| crystal | symmetry | functional | result | experiment |
|---|---|---|---|---|
| Mo3Se2S4 | Amm2 | r²SCAN+rVV10 | D_calc 5.08 g/cc; decomposition energy ΔEd (compound minus competing phases) 29 meV per atom; cohesive energy per atom 4.85 eV/atom | - |
| Pb(SCN)Cl | P1̄, no. 2 | r²SCAN | D_calc 4.38 g/cc; decomposition energy ΔEd (compound minus competing phases) 178 meV per atom; cohesive energy per atom 4.27 eV/atom | - |
| KNb3O7 | Pmmm | r²SCAN | D_calc 5.31 g/cc; cohesive energy per atom 6.37 eV/atom; electronic DOS g(EF) 0.195 per eV per atom | - |
| LuPt | Pm3̄m, no. 221 | r²SCAN | D_calc 15.57 g/cc; decomposition energy ΔEd (compound minus competing phases) 46 meV per atom; cohesive energy per atom 6.34 eV/atom; electronic DOS g(EF) 0.48 per eV per atom | - |
| ordered Cd₀.₅Zn₀.₅S₂C₂N₂ | I4̄, no. 82 | r²SCAN | D_calc 2.42 g/cc; decomposition energy ΔEd (compound minus competing phases) 271 meV per atom; cohesive energy per atom 4.56 eV/atom | - |
| Mn₃PtH | P4̄m2, no. 115 | r²SCAN | D_calc 10.01 g/cc; decomposition energy ΔEd (compound minus competing phases) 5 meV per atom; cohesive energy per atom 3.91 eV/atom; electronic DOS g(EF) 0.48 per eV per atom | - |
| CaAuSb | P6₃/mmc, no. 194 | r²SCAN+rVV10 | D_calc 7.91 g/cc; cohesive energy per atom 3.84 eV/atom; electronic DOS g(EF) 0.04 per eV per atom | - |
| Ca₂Bi₅Sb | P4/mmm, no. 123 | r²SCAN | D_calc 8.55 g/cc; decomposition energy ΔEd (compound minus competing phases) 120 meV per atom; cohesive energy per atom 2.66 eV/atom; electronic DOS g(EF) 0.44 per eV per atom | - |
| NaAg₂BiF₆ | Fm3̄m, no. 225 | r²SCAN+rVV10 | D_calc 5.81 g/cc; cohesive energy per atom 3.43 eV/atom | - |
| ordered SbOI₀.₅Cl₀.₅ | P1̄, no. 2 | r²SCAN | D_calc 4.47 g/cc; decomposition energy ΔEd (compound minus competing phases) 31 meV per atom; cohesive energy per atom 3.32 eV/atom | - |
| LiSmSe2 | P3m1 | r²SCAN | D_calc 4.92 g/cc; decomposition energy ΔEd (compound minus competing phases) 18 meV per atom | - |
| La₃Co | P6̄m2, no. 187 | r²SCAN+rVV10 | D_calc 6.61 g/cc; decomposition energy ΔEd (compound minus competing phases) 219 meV per atom; cohesive energy per atom 4.23 eV/atom | - |
| hexagonal lanthanum trihydroxide | - | r²SCAN | D_calc 4.42 g/cc; decomposition energy ΔEd (compound minus competing phases) -49 meV per atom; cohesive energy per atom 4.87 eV/atom | density = 4.45 g/cm³ (hexagonal) |
| Cs₂MgH₄ | C2/m, no. 12 | r²SCAN+rVV10 | D_calc 3.07 g/cc; cohesive energy per atom 2.15 eV/atom | - |
| CsAgZrSe₃ | Cmcm, no. 63 | r²SCAN+rVV10 | D_calc 5.69 g/cc; decomposition energy ΔEd (compound minus competing phases) 35 meV per atom; cohesive energy per atom 4.26 eV/atom | - |
| K2PuCl6 | C2/m | r²SCAN+rVV10 | D_calc 3.38 g/cc; decomposition energy ΔEd (compound minus competing phases) 9 meV per atom; cohesive energy per atom 3.75 eV/atom | - |